First-principles data

Q: What does r²SCAN give for near-interface V_O, SiO2 on the polar faces of GaN (interface 1 between GaN (Ga face, (0001)) and amorphous SiO2, 0.7 Å into the SiO2) (remark: one site in one model; shallow levels aren't counted)?
A: The stable charge state at the VBM of GaN is 2 e and the stable charge q at the GaN conduction-band edge Fermi level position is 0.00 e.

Q: What does HISS give for a dangling bond on an N atom bonded to two Si, near Si3N4/polar-GaN interfaces (interface 1 between GaN (Ga face, (0001)) and amorphous Si3N4, 3.3 Å into the Si3N4) (remark: one site in one model; shallow levels aren't counted; the defect moves or rebonds away from this site)?
A: The stable charge state at the VBM of GaN is 1 e and the stable charge q at the GaN conduction-band edge Fermi level position is -1 e.

Q: What does TASK give for an N dangling bond (backed by three Ga) near the interface of Al2O3 on GaN(0001) (1.2 Å into the GaN from interface 2, the N face, (000-1), of GaN against Al2O3) (remark: one site in one model; shallow levels aren't counted)?
A: The stable charge state at the VBM of GaN is 0.00 e and the stable charge q at the GaN conduction-band edge Fermi level position is -1 e.

Q: What does HISS give for V_N near the Al0.25Ga0.75N/GaN(0001) interface, with the Al0.25Ga0.75N pseudomorphic (6.2 Å into the GaN from interface 2 (N-face (000-1) GaN against Al0.25Ga0.75N), site bonded to 4 Ga) (remark: one site in one model; shallow levels aren't counted)?
A: The stable charge state at the VBM of GaN is 3 e and the stable charge q at the GaN conduction-band edge Fermi level position is -1 e.